tantalum iron boride (TaFeB4) (P6/mmm, hexagonal), (11-20) surface, 9.3 Å film; hybrid DFT (HSE06) (remark: doubtful: it includes the strain energy of another functional's geometry); surface energy 3.05 J/m2
rubidium hexaiodopalladate (I4/m, tetragonal), (101) surface, 12.7 Å film; DFT (LDA) (remark: doubtful: it includes the strain energy of another functional's geometry); surface energy 0.15 J/m2
Mg-Hf-Ag compound Mg4HfAg5 (P4/mmm, tetragonal), (110) surface, 9.0 Å film; DFT (PBEsol); surface energy 1.14 J/m2
gold gallium selenide (AuGaSe2) (I-42m, tetragonal), (101) surface, 5.1 Å film; DFT (r2SCAN); surface energy 0.29 J/m2
scandium titanium arsenide (Sc5TiAs6) (C2/m, monoclinic), (010) surface, 17.0 Å film; DFT (PBEsol); surface energy 1.47 J/m2
magnesium nickel phosphide (MgNi4P2) (R-3m, rhombohedral), (10-11) surface, 9.7 Å film; hybrid DFT (HSE06) (remark: doubtful: it includes the strain energy of another functional's geometry); surface energy 1.39 J/m2
Ca-Mg-Pt-Al compound CaMgPt2Al2 (P-3m1, trigonal), (10-10) surface, 15.2 Å film; DFT (PBEsol); surface energy 1.73 J/m2
V-Ru-Ga compound V2Ru2Ga (Cmcm, orthorhombic), (110) surface, 5.9 Å film; OFR2 (remark: doubtful: it includes the strain energy of another functional's geometry); surface energy 2.83 J/m2
Pt-Ni-Ag compound Pt2NiAg (P4/mmm, tetragonal), (110) surface, 5.8 Å film; DFT (r2SCAN) (remark: doubtful: it includes the strain energy of another functional's geometry); surface energy 1.89 J/m2
vanadium tin sulfide (VSnS4) (Imma, orthorhombic), (110) surface, 9.8 Å film; HSEsol (remark: doubtful: it includes the strain energy of another functional's geometry); surface energy 0.29 J/m2
magnesium lanthanum germanide (Mg3La4Ge) (P4/mmm, tetragonal), (110) surface, 5.6 Å film; r2SCAN+SOC (remark: doubtful: it includes the strain energy of another functional's geometry); surface energy 0.83 J/m2
NiTi (Pnma), (010) surface, 8.1 Å film; DFT (LDA) (remark: doubtful: it includes the strain energy of another functional's geometry); surface energy 2.61 J/m2
Ti2Pd2Ag (P4/mbm), (100) surface, 11.1 Å film; optB88-vdW (remark: doubtful: it includes the strain energy of another functional's geometry); surface energy 1.98 J/m2
titanium monosulfide (I41md, tetragonal), (110) surface, 11.3 Å film; DFT (PBEsol); surface energy 1.74 J/m2
PdNi2B (Cmcm), (001) surface, 6.6 Å film; DFT (r2SCAN); surface energy 2.18 J/m2
Ni-Au-Zn compound Ni2AuZn (Pmmn, orthorhombic), (100) surface, 8.5 Å film; DFT (PBEsol) (remark: doubtful: the cells may differ in a second way, such as a distortion that only some of them made, so their differences needn't come from the stated change); surface energy 1.58 J/m2